Calculated properties

Calculations on Mn5Ga2Al (space group I4/mmm, tetragonal) with r2SCAN yield a magnetic moment of 0.0 μ_B/atom. Calculations on rhombohedral Al4C3 (space group R-3m) with r2SCAN+rVV10 yield a magnetic moment of 0.0 μ_B/atom. With r2SCAN+U, we obtain for NiGeTeO6 (space group P-31c) a magnetic moment of 0.0 μ_B/atom. With r2SCAN+D4, we obtain for H2S5 (space group C2/c, monoclinic) a magnetic moment of 0.0 μ_B/atom. With rev-vdW-DF2, we obtain for InAsTe3 (space group Cmc2_1, orthorhombic) a magnetic moment of 0.0 μ_B/atom. With r2SCAN, we obtain for Sr3Ga3N5 (space group P-1, triclinic) a magnetic moment of 0.0 μ_B/atom. With r2SCAN+rVV10, we obtain for GdRhZn4 (space group F-43m) a magnetic moment of 0.0 μ_B/atom. Calculations on YScO3 (space group Ibca, orthorhombic) with r2SCAN yield a magnetic moment of 0.0 μ_B/atom.